First-principles data

crystal & space group & system & method & formation energy [eV atom⁻¹] \\
\hline
Fe$_{2}$CoNiB$_{4}$ & Pm & 1 + 1 superlattice & SevenNet-0 (machine-learned potential) & -0.37 \\